compound  symmetry  case  method  remark  energy of formation [eV]
Cd3Hg2ZnTe6  Pm  neutral Te interstitial, 24-atom cell, from the pure elements  DFT-PBEsol  doubtful: the cell, or its vacuum, may be too small for this result  1.32
AgGeTaO5  C2/c  neutral Ge vacancy, 32-atom cell, from the pure elements  DFT-r2SCAN  -  8.32